Computed values

ωB97M-V/SMD//B3LYP-D4 run on the aqueous oxidation of the Si-Ge bond of SiH(OH)2-GeH3 (a cluster model of SiGe) by HO2⁻, 3 further explicit waters, etchant at 1 mol/L, multistep oxidation (remark: this method missed its lab check; the change with temperature is unreliable; ωB97M-V's barriers for Ge and SiGe are far above those from measured etch rates) finished: Δ‡G at 80 °C (greatest increase from the reactants or any preceding local minimum) = 30.5 kJ/mol, lg(k/s⁻¹) per bond from Eyring theory at 80 °C and c(etchant) = 1 mol/L = 8.4